DFT results

crystal & symmetry & case & functional & remark & effective mass of electrons [m_0] \\
\hline
InAl5As6 & P3m1 & +3.6% shear strain between [1-100] and [11-20] & DFT (PBEsol) & - & 0.33 \\
tetragonal B$_{3}$P$_{2}$As & I$\bar{4}$m2 & under uniaxial strain of -0.5% in the [100] direction & GFN1-xTB (tight binding) & - & 0.43 \\
SnSi3O8 & P3 & - & DFT (PBEsol) & - & 0.75 \\
orthorhombic InGaAlP$_{3}$ & Imm2 & +3% (001) biaxial strain, out-of-plane dimension fixed & DFT (PBEsol) & - & 0.11 \\
orthorhombic SnSiO$_{4}$ & Cmmm & - & DFT (PBE) & - & 0.26 \\
tetragonal HfTiZr$_{2}$O$_{8}$ & P$\bar{4}$2m & under uniaxial strain of +3% in the [001] direction & DFT (PBEsol) & - & 2.41 \\
tetragonal CdSn$_{3}$O$_{4}$ & P4mm & fixed MgSn$_{3}$O$_{4}$ cell & rev-vdW-DF2 & doubtful: the gap is so narrow that the bands may be inverted & 0.84 \\
monoclinic In$_{2}$GaAl$_{3}$N$_{6}$ & Cm & +1.5% (001) biaxial strain, out-of-plane dimension fixed & DFT (PBE) & - & 0.17 \\
monoclinic In$_{5}$AlP$_{6}$ & Cm & under uniaxial strain of +1.5% in the [001] direction & DFT (PBEsol) & - & 0.07 \\
Sn3N4 & I-43d & - & r2SCAN meta-GGA & - & 0.11 \\
rhombohedral SnSi$_{6}$C$_{7}$ & R3m & under biaxial strain of +2% in the (11$\bar{2}$0) plane & GFN1-xTB (tight binding) & doubtful & 0.83 \\
monoclinic InGa$_{2}$AlP$_{4}$ & Pm & - & DFT (PBE) & doubtful & 0.18 \\
tetragonal Ca$_{2}$HfZrO$_{6}$ & P4/mmm & fixed Sr$_{2}$HfZrO$_{6}$ cell & r2SCAN meta-GGA & - & 0.54 \\
monoclinic NiPS$_{3}$ & C2/m & - & PBE+D3(BJ) & doubtful: the k-points may have missed a band edge, or a crossing of bands & 1.20 \\
rhombohedral ScZnAlO$_{4}$ & R3m & under biaxial strain of -2% in the (0001) plane & vdW-DF-cx & - & 0.42 \\
rhombohedral GaAlO$_{3}$ & R3 & +2.25% (0001) biaxial strain, out-of-plane dimension fixed & DFT (PBE) & - & 0.30 \\